Calculated properties

With GGA-PBEsol, we obtain for tetragonal YInGa₂N₄ in I-4, #82 a V/N of 14 Å^3/atom.